We ran rev-vdW-DF2 on TiCrTe4 in C2/m and found that its net moment is 0.4 μB per atom.

When Ni4Si3Ge in Pm is calculated with PBEsol, the lattice constant a is 5.181 Å, the lattice constant b is 3.358 Å, the lattice constant c is 5.585 Å and the β of the conventional cell is 90.07 °.

We ran optB88-vdW on SnGe in F-43m (remark: doubtful: it includes the strain energy of another functional's geometry) and found that its energy of formation is 0.0 eV per atom.

When Se at the Te position (Se(Te)) (site 4 of 5) in Cd2Mn3Te5 in Cm (1 in 15) is calculated with PET-OMat-S (machine-learned potential) (remark: not the ground state), the substitution energy is -0.4 eV.